Simulation summary

r²SCAN+D4 run on C6H10S (#15) finished: lattice energy = 64.0 kJ/mol